First-principles data

Formula; Space group; Case; Method; Orientationally averaged κph at T = 600 K from the BTE with a machine-learned force field and an artificial mass for one element [W/(m K)]; Phonon thermal conductivity κph in the best heat-conducting direction at 600 K with the mass of one atomic species altered (Boltzmann transport, machine learning interatomic potential) [W/(m K)]; Smallest principal value of the MLIP-based BTE lattice thermal conductivity tensor at 600 K with the mass of one element artificially altered [W/(m K)]; Ratio of κph along the most conductive direction to that along the least conductive at 600 K with one element assigned a different mass (Boltzmann transport, ML force field); Average isotopically pure lattice thermal conductivity at 600 K (BTE, machine-learning potential, atomic mass of one element changed) [W/(m K)]; MLIP-BTE average phonon linewidth normalized by frequency at 600 K with mass substitution on one element [%]
Ba2CaAl2O6; R-3m; temperature: 600, mass of: Ca, mass: 173.0; Boltzmann equation in PET-MAD, on a structure that the potential relaxed and DFT didn't, with Ca's mass set to 173; 1.17; 1.22; 1.08; 1.14; 1.18; 6.40